{"formula": "tetragonal Co3Cu3Pt2", "sg": "P4mm", "case": "substitutional Ir impurity at the Pt site (next to 4 Co and 8 Cu), 12.5% Ir", "xc": "PBEsol", "density of states N(E) averaged over approximately EF ± 0.4 eV [states/eV per atom]": 0.902, "spin polarization near the Fermi level [%]": -48.80, "net spin magnetic moment per cell [Bohr magnetons]": 23.74, "largest single-site spin moment (m_max) [Bohr magnetons]": 1.739}
{"formula": "TaW2N3", "sg": "P-6m2", "case": "S substituting for N (next to 6 W), 1 in 12", "xc": "LAK", "density of states N(E) averaged over approximately EF ± 0.4 eV [states/eV per atom]": 0.378}
{"formula": "rhombohedral C2HfZr", "sg": "R-3m", "xc": "SCAN", "density of states N(E) averaged over approximately EF ± 0.4 eV [states/eV per atom]": 0.123}
{"formula": "monoclinic B4CoFe3", "sg": "Pm", "case": "substitutional P impurity at the B site (site 3 of 4), 25% P", "xc": "PBEsol", "density of states N(E) averaged over approximately EF ± 0.4 eV [states/eV per atom]": 0.728, "spin polarization near the Fermi level [%]": -32.42, "net spin magnetic moment per cell [Bohr magnetons]": 1.186, "largest single-site spin moment (m_max) [Bohr magnetons]": 0.718}
{"formula": "hexagonal Mo2N5W3", "sg": "P-6m2", "case": "neutral missing W atom (site 2 of 2), 40-atom cell", "xc": "PBE", "density of states N(E) averaged over approximately EF ± 0.4 eV [states/eV per atom]": 0.462}
{"formula": "tetragonal SbTeTh", "sg": "P4/nmm", "case": "neutral Te-on-Th antisite defect, 24-atom cell", "xc": "r2SCAN", "density of states N(E) averaged over approximately EF ± 0.4 eV [states/eV per atom]": 0.402}
{"formula": "hcp Hf", "sg": "P63/mmc", "case": "neutral H interstitial, 36-atom cell", "xc": "r2SCAN", "density of states N(E) averaged over approximately EF ± 0.4 eV [states/eV per atom]": 0.757}
{"formula": "Co2PtNi", "sg": "Pmmm", "case": "Zn substituting for Pt, 25% Zn", "xc": "PBE", "density of states N(E) averaged over approximately EF ± 0.4 eV [states/eV per atom]": 1.154, "spin polarization near the Fermi level [%]": -66.64, "net spin magnetic moment per cell [Bohr magnetons]": 17.05, "largest single-site spin moment (m_max) [Bohr magnetons]": 1.730}
{"formula": "tetragonal B2Nb3", "sg": "P4/mbm", "xc": "PBEsol", "density of states N(E) averaged over approximately EF ± 0.4 eV [states/eV per atom]": 0.322}
{"formula": "HfTiSi2", "sg": "P21/m", "case": "Nb substituting for Hf, 1 in 8", "xc": "PBE", "density of states N(E) averaged over approximately EF ± 0.4 eV [states/eV per atom]": 0.377}
{"formula": "rhombohedral Al8CaSrZr2", "sg": "R3m", "case": "substitutional Nb impurity at the Zr site (next to 12 Al, 1 Ca and 3 Zr), 1 in 8", "xc": "r2SCAN", "density of states N(E) averaged over approximately EF ± 0.4 eV [states/eV per atom]": 0.431}
{"formula": "trigonal CoSiTi", "sg": "P31m", "case": "neutral missing Co atom, 27-atom cell", "xc": "PBE", "density of states N(E) averaged over approximately EF ± 0.4 eV [states/eV per atom]": 0.740}